First-principles data

NaNbO3 in Pna21, +3% biaxial strain in the (001) plane by DFT-LDA (remark: doubtful) => energy relative to the unstrained cell 11.78 meV/atom, mean in-plane stress, positive in tension 5.326 GPa
Pb₄SSeTe₂ in R3m, no. 160, +1% (0001) biaxial strain by DFT-LDA => energy relative to the unstrained cell 1.267 meV/atom, mean in-plane stress, positive in tension 0.720 GPa
Ti₂Ta₂NbCo₅ in P4/mmm, no. 123, -3% (110) biaxial strain by PET-OMAD-S (machine-learned potential) => volume 13 Å³/atom
AsSb₃ in Cm, no. 8, +0.5% (100) biaxial strain by rVV10 => longest distance from As to its first shell of neighbours 2.791 Å
VN in P6₃/mmc, no. 194, lattice fixed to that of MoN by DFT (PBEsol) => mean distance to the nearest neighbour 2.155 Å, mean distance from the V site to its 6 nearest neighbours 2.162 Å
Ti₂HgC₂ in P4mm, no. 99, lattice fixed to that of Ti₂HgN₂ by DFT (r2SCAN) (remark: doubtful) => density of states within about 0.2 eV of the Fermi level 0.169 states/eV per atom
hexagonal Na3Sb in P63/mmc by DFT (PBEsol) => theoretical band gap 0.4 eV; vs observed: band gap = 1.1 eV (α)
WNb₃S₇Se in P3m1, no. 156, pressure: 6 GPa by PBE+D3(BJ) => lattice constant a 3.217 Å, lattice constant c 22.93 Å, density 6.188 g/cm³, mean distance to the nearest neighbour 2.437 Å, shortest distance from S to its first shell of neighbours 2.409 Å, longest distance from S to its first shell of neighbours 2.437 Å